With mBJ, we obtain for AlSb (biaxially strained by -1.5% in the (110) plane) a hole eff. mass (directional harmonic avg.) of 0.229 m0. As measured, unstrained AlSb (F-43m) has a hole mass of 0.4 m_e (mean value).